Calculated properties

Task: estimate the rev-vdW-DF2 result for the band of the antisymmetric Ru-C stretch of C bonded to O and Ru (mixed with the skeletal bend at Ru bonded to six C and O; one mode per cell) at the reacting site after the step Ru(chd)(CO)3 → Ru(chd)(CO)2* + CO (chd = 1,3-cyclohexadiene) on hydroxylated (0001) surface of α-Al₂O₃ at a bridging OH coverage of 15.3 nm⁻² (1.4 nm² surface cell) (remark: such values missed their lab check in r2SCAN+rVV10; the product may have lower forms).
Answer: harmonic wavenumber 482 cm-1

Task: estimate the r2SCAN result for CuAu (P4/mmm) (L10 structure).
Answer: Bader charge of Au (on the site beside 8 Cu and 4 Au) -0.34 e and Bader charge of Cu (on the site beside 8 Au and 4 Cu) 0.34 e

Q: What does harmonic transition-state theory on optB88-vdW//rev-vdW-DF2 give for SiH₃CH₃* → SiH₂CH₃* + H* on Si-terminated IrSi(011) (b < a < c) with 5.1 F nm⁻² preadsorbed (supercell area of 1.57 nm²) (remark: the same calculation in rev-vdW-DF2 missed its lab check on clean surfaces' barriers; it may split as it lands)?
A: The log10 of the forward rate constant in s⁻¹ (200 °C) is 10.5, the log10 of the forward rate constant in s⁻¹ (300 °C) is 10.8 and the log10 of the forward rate constant in s⁻¹ (400 °C) is 11.0.

Task: estimate the HSE06 result for a Rh_Ti center in rutile TiO₂ (P4₂/mnm) (total magnetization 2 μB (charge +1) and 1 μB (charge 0), defect in a metastable atomic configuration at charges +1 and 0) (remark: depends on the cell's size).
Answer: transition level above valence band (+1/0) 0.81 eV and transition level below conduction band (+1/0) 2.61 eV

Task: estimate the transition-state theory on RPBE//r2SCAN+rVV10 result for the reaction CH3* + H* → CH4(g) (recombinative desorption) at neighbouring atoms of two dimers in one row (Ge-CH3 and Ge-H) on otherwise hydrogen-terminated Ge(001) 2x1 surface (2.56 nm² supercell) (remark: r2SCAN+rVV10 missed its lab check on barriers).
Answer: log10 of the rate constant of crossing the barrier in s⁻¹ (300 °C) -6.2, log10 of the rate constant of crossing the barrier in s⁻¹ (400 °C) -3.3 and log10 of the rate constant of crossing the barrier in s⁻¹ (500 °C) -1.2

Task: estimate the rev-vdW-DF2 result for the band of the Si-O stretch of OH bonded to Si (mixed with the motion of the slab's own bonds; 4 modes per cell) at the reacting site before the step O-H* + SiMe3(OMe) → O-SiMe2(OMe)* + CH4 on amorphous SiO₂ surface model (OH coverage = 4.1 nm⁻²) (1.5 nm² surface cell) (remark: not checked against measurements; one small patch, and a learned potential made the glass).
Answer: infrared intensity (per cell, field normal to the surface) 220 km/mol

Task: estimate the optB88-vdW//rev-vdW-DF2 result for the reaction Al(CH3)2(Cp)* → Al(CH3)2* + (Cp)* on Al-terminated θ-CuAl2(001) (remark: the same calculation in rev-vdW-DF2 missed its lab check; an adsorbate's ring lies on the surface, and has nearly left its metal; DFT didn't follow the whole path).
Answer: activation barrier from the adsorbed reactant 0.09 eV

Task: estimate the ωB97X-D3(BJ) result for the product complex (PC) of WF₆(g) + Si(OH)(OSiH₃)₃(g) → W(OH)F₅(g) + SiF(OSiH₃)₃(g) (singlet; second reactant: a molecular model of a lone silanol; surface modeled: silica).
Answer: entropy at 298 K and 1 bar relative to the separated reactants -184.1 J/(mol K) and total Hirshfeld charge on the first reactant's atoms -0.14 e

Task: estimate the PBEsol result for a Mn_Ga center in alpha-Ga₂O₃ (charge state +1, 3 unpaired electrons).
Answer: on-site force constant of Mn (softest direction) 25.3 eV/Å², on-site force constant of Mn (intermediate direction) 27.5 eV/Å² and on-site force constant of Mn (stiffest direction) 27.5 eV/Å²

Task: estimate the RPBE//rev-vdW-DF2 result for the loss of one H atom from adsorbed CH₃NCH₂ to the Ni(111) surface, leaving CH₃NCH* and H*.
Answer: activation barrier from the adsorbed reactant 0.31 eV and energy of the transition state relative to the gas-phase reactant 0.05 eV

Q: What does rev-vdW-DF2 give for Co(CO)3(NO) adsorbed on Al/Co-terminated CoAl(110) precovered with 2.2 CH3CH(CH2)CH3 per nm² (0.91 nm² cell) (remark: an adsorbed state may be short-lived; it may split as it lands)?
A: The shortest bond from adsorbate N to surface Al is 2.40 Å, the longest Co-C bond length within the adsorbate is 1.90 Å, the longest C-O bond length within the adsorbate is 1.25 Å, the Co-N bond length within the adsorbate is 1.86 Å and the N-O bond length within the adsorbate is 1.29 Å.

Q: What does r2SCAN+rVV10//rev-vdW-DF2 give for the splitting of surface-bound Ta(CH₃O)₅(NH₃) into surface-bound Ta(CH₃O)₅ and NH₃ on the nitrogen-terminated (10-11) face of the epsilon phase of TaN (remark: this method puts whole depositions too far uphill)?
A: The reaction energy (each species adsorbed separately) is -1.34 eV.

Task: estimate the PBEsol on HSE06 geometries result for the Mg_Ga-Fe_Ga associate in wurtzite GaN (charge -1, spin 5/2, about Cs symmetry, nucleus: Ga with 4 N at 1.94 to 1.95 Å, 3.19 Å from the atom with the most spin, mean of 2 alike) (remark: the isotropic part lacks core polarization).
Answer: isotropic ⁶⁹Ga hyperfine coupling a 10.4 MHz and axial ⁶⁹Ga hyperfine coupling b (A∥ = a + 2b) 1.11 MHz

Q: What does PBEsol on HSE06 geometries give for an Ir_Ti center in antiferrodistortive SrTiO₃ (charge +2, spin 3/2, about C1 symmetry, nucleus: O with 1 Ir at 1.89 Å, 1 Ti at 2.12 Å and 2 Sr at 2.67 to 2.77 Å, 1.89 Å from the atom with the most spin, mean of 2 alike) (remark: some of the distortion may be the host's own)?
A: The isotropic ¹⁷O hyperfine coupling a is -2.02 MHz, the axial ¹⁷O hyperfine coupling b (A∥ = a + 2b) is 5.79 MHz, the quadrupole coupling eQVzz/h of ¹⁷O is -4.58 MHz and the net spin on the atom (in its Voronoi cell) is 0.231 electrons.

Q: What does r2SCAN molecular dynamics give for one impact of a neutral 15 eV Ar atom on chlorinated monoclinic HfO2(-111), with 2.3 terminal Cl and 6.9 bridging Cl per nm² (incident along the normal, aimed at a point 0.1 Å from the middle of the widest gap between the top atoms, on a line that passes 0.14 Å from O 0.6 Å below the top and 1.89 Å from Hf 0.1 Å below the top, slab at 0 K, depths below the host's highest atom, negative above it) (remark: the total energy wasn't well conserved; one trajectory, not a mean)?
A: The kinetic energy of the projectile (at 53.7 fs) is 2.46 eV, the kinetic energy of the projectile (at 58.9 fs) is 0.81 eV, the kinetic energy of the projectile (at 132.3 fs) is 0.39 eV, the kinetic energy of the projectile (at 195.3 fs) is 1.30 eV, the kinetic energy of the projectile (at 219.3 fs) is 1.46 eV and the kinetic energy of the projectile (at 267.3 fs) is 1.70 eV.

Q: What does TASK on r2SCAN+rVV10 geometries give for (001)-oriented polar orthorhombic HfO₂ (space group Pca2_1) between short-circuited titanium-terminated TiN(111) electrodes (8 cation planes thick, rock-salt TiN strained to fit the film, abrupt single-domain model, polarization counted from cubic fluorite, with 1 O removed for each outermost cation at its top interface, polarized toward the top interface) (remark: not checked against measurements)?
A: The out-of-plane electric field in the film (negative if it opposes the polarization) is -5.8 MV/cm.

Q: What does r2SCAN+rVV10 give for one Nb atom adsorbed on O-covered TiN(111) (1 ML O at the positions of the next N plane) (not reacted with the substrate) (remark: this method missed its lab check; an idealized termination)?
A: The binding energy against the free atom (positive if bound) is 4.95 eV.

Task: estimate the CCSD(T)//ωB97X-D3(BJ) result for the gas-phase dissociative electron attachment e⁻ + MoO2Cl(NMe2) → MoO2Cl⁻ + NMe2 (remark: not checked against measurements; some of this molecule's thresholds have a large triples correction; a ground state's spin is unsure).
Answer: thermochemical threshold energy at 0 K 1.36 eV

Task: estimate the PBE0-D3(BJ)/SMD//B3LYP-D4 result for the aqueous Ga–As oxidation reaction between H₂O₂ and the Ga(OH)₂(H₂O)–AsH₂ molecular cluster model of GaAs (6 more waters included explicitly, 1 mol dm⁻³ etchant, oxidation proceeds stepwise) (remark: this method missed its lab check; includes the metal's uptake of water; the metal may hold too few waters).
Answer: Gibbs energy of the reactant complex relative to the separated reactants (25 °C) -18.7 kJ/mol, Gibbs energy of the first transition state relative to the separated reactants (Ga-O forms, Ga-O breaks and 2 H transfers, 25 °C) 32.1 kJ/mol, Gibbs energy of the intermediate relative to the separated reactants (with the bond whole and a new group other than water on the metal, 25 °C) -12.6 kJ/mol, Gibbs energy of the second transition state relative to the separated reactants (As-O forms, Ga-As breaks, O-O breaks and H transfer, 25 °C) 80.4 kJ/mol and Gibbs energy of the product complex relative to the separated reactants (25 °C) -313.8 kJ/mol

Q: What does rev-vdW-DF2 give for O₂(ads) → 2 O(ads) on the Rh(111) surface with a preadsorbed hfac coverage of 1.3 nm⁻² (1.57 nm² cell, hfac: hexafluoroacetylacetonate) (remark: not checked against measurements)?
A: The reaction energy (each species adsorbed separately) is -2.62 eV.

Q: What does r2SCAN give for near-interface V_O, SiO₂ on the polar faces of GaN (2.8 Å into the amorphous SiO2 from interface 2, the N face, (000-1), of GaN against SiO2, total charge 0, reaction: Si-Si + H2 → Si-H + H-Si) (remark: one path at one site in one model; not checked against measurements)?
A: The energy of the initial state relative to the neutral site alone and H2 in the gas is -0.01 eV, the energy of the transition state relative to the neutral site alone and H2 in the gas is 1.10 eV and the energy of the final state relative to the neutral site alone and H2 in the gas is -1.68 eV.

Task: estimate the PBEsol result for Ag solute at the (10-13)[1-210] symmetrical tilt grain boundary in hcp Ru (solute coverage of one atom per 0.67 nm²) (remark: the same calculation in r2SCAN missed its lab check).
Answer: segregation energy from a substitutional site in bulk Ru (negative if bound) (most stable site) -0.71 eV

Q: What does PBEsol give for random substitution of copper by ruthenium in Cu (Fm-3m) (defect-to-lattice-site ratio 5.8:100)?
A: The root-mean-square displacement of the atoms from their lattice sites is 0.03 Å and the largest principal strain against the perfect crystal at equal volume (in any cell, uncertain by up to 2 points) is 0.3 %.

Q: What does r2SCAN+rVV10 give for a free-standing Hf₀.₅Zr₀.₅O₂ slab (parent phase: polar orthorhombic Pca21, orientation: (011), cation layers: 8) (polar axis c, Hf and Zr in alternate planes, with 1 × (O replaced by N on the positive face and O replaced by F on the negative face) per 37 Å² cell) (remark: not checked against measurements; the bare film is only metastable)?
A: The energy change from the bare film (per pair of charges put on the faces, taking up HF and NH3 and giving off H2O, negative if favorable) is 0.012 eV and the change in ionisation energy from the bare film (from the bulk band edge, mean of both faces) is 0.22 eV.

Q: What does r2SCAN+rVV10 give for a shorted capacitor of wurtzite AlN (0001) on Pt(111) and under Ti-ended TiN(111) (8 cation planes thick, fcc Pt and rock-salt TiN strained to fit the film, abrupt single-domain model, at the bottom electrode) (remark: this method missed its lab check; an electrode reconstructed; includes any change in the interface's bonding)?
A: The change in the electron barrier on polarization switching (pointing away from the electrode minus toward it) is -0.04 eV and the effective screening length is -0.001 Å.

Task: estimate the HSE06 result for interstitial O near the a-HfO₂/a-InGa₃Zn₂O₈ interface (2.5 Å inside amorphous HfO₂ from interface 1, 2×Hf + 1×O bonding in charge state +2, 3×Hf + 1×Zn in charge state -2) (remark: one site in one model; includes a wider rearrangement of the stack; the defect moves or rebonds away from this site; this method missed its lab check).
Answer: effective correlation energy U (charge -1) -0.80 eV

Q: What does r2SCAN give for an O atom (bonded to 1 In and 2 Ga; 1.95 Å from the defect) at interstitial H (charge +1; as a hydroxyl; nearest metals Ga at 2.5 Å, In at 2.6 Å, Ga at 2.7 Å, In at 2.9 Å and Ga at 2.9 Å) in amorphous 2:3:1 indium-gallium-zinc oxide (remark: not checked against measurements; a learned potential made the glass; without the cell's charged background, about 0.2 eV higher per unit of positive charge; with the core hole its sign may differ)?
A: The initial-state O 1s binding-energy shift (relative to its element's mean in the defect-free film) is 0.38 eV and the initial-state O 1s binding-energy shift (relative to the same atom without the defect) is 0.48 eV.

Q: What does optB86b-vdW on r2SCAN geometries give for K on Al's site in Al3Sc (Pm-3m) (rich limits set by the pure elements or spontaneous vacancies, ignoring other compounds) (remark: not checked against measurements)?
A: The solution energy (Al-rich, K from bulk K) is 3.93 eV and the solution energy (Sc-rich, K from bulk K) is 3.29 eV.

Q: What does PBEsol give for B diffusion along the coincidence interface of Rh(111) with TiN(001) (commensurate 16:11 interface supercell, rotated 4.3°, TiN strained 2.4%/-0.8%) (remark: the same calculation in r2SCAN missed its lab check; an idealized interface)?
A: The energy of the substitutional B above the most stable state of B there is 1.38 eV and the energy of the interstitial B above the most stable state of B there is 0.00 eV.

Q: What does r2SCAN give for a N_Se center in 2H-WSe₂ (2H polytype, at the measured lattice, charge -1, C3v symmetry, local vibrational mode: the highest of 3, 2-fold degenerate)?
A: The share of the mode's kinetic energy (on the defect's N) is 0.97.

Task: estimate the ωB97X-D3(BJ) result for the gas-phase reaction Rh(Me-amd)(CO)₂ + CH₄ → RhH(Me-amd)(CH₃)(CO)₂ (Me-amd: N,N'-dimethylacetamidinate).
Answer: C-H distance (broken bond, in the product) 2.49 Å, C-H Mayer bond order (broken bond, in the product) 0.04, Rh-C distance (new bond in the product) 2.08 Å, Rh-C Mayer bond order (new bond in the product) 0.92, Rh-H distance (new bond in the product) 1.55 Å and Rh-H Mayer bond order (new bond in the product) 0.87

Q: What does LAK with a full core hole on r2SCAN geometries give for an O atom (of a hydroxyl; neighbours In at 2.20 Å (which has 6 O), In at 2.20 Å (7 O), In at 2.48 Å (6 O); H at 0.989 Å; 0.99 Å from the defect) at interstitial H (charge +1; as a hydroxyl; nearest metals In at 2.5 Å, In at 2.6 Å, Ga at 2.6 Å, In at 3.0 Å and In at 3.3 Å) in amorphous In-Ga oxide (In:Ga = 2:1) (1 eV broadening, energy scale calibrated to ZnO's measured peak) (remark: such values missed their lab check; a learned potential made the glass)?
A: The onset of the O K-edge absorption (where the cross-section reaches 0.25 Mb) is 533.48 eV, the centroid of the O K-edge absorption (over 528 to 548 eV) is 539.23 eV, the peak energy of the O K-edge absorption (1st of 3 peaks) is 535.1 eV, the peak energy of the O K-edge absorption (2nd of 3 peaks) is 536.7 eV and the peak energy of the O K-edge absorption (3rd of 3 peaks) is 538.5 eV.